First-principles data

[hybrid DFT (HSE06)] Li4CoO4 (lithium cobalt oxide) (Cmcm, orthorhombic): computed minimum direct energy gap = 3.21 eV, theoretical density = 2.89 g/cm^3
[DFT (r2SCAN)] Be4In3Al5S16 (R-3m): computed minimum direct energy gap = 1.87 eV
[r²SCAN+D4] C4O2NCl3 (P2_1, monoclinic): computed minimum direct energy gap = 2.23 eV
[r²SCANh] SrMgH4 (strontium magnesium hydride) (Cmc2_1, orthorhombic): computed minimum direct energy gap = 4.35 eV, theoretical density = 2.59 g/cm^3, energy relative to competing phases = -6 meV/atom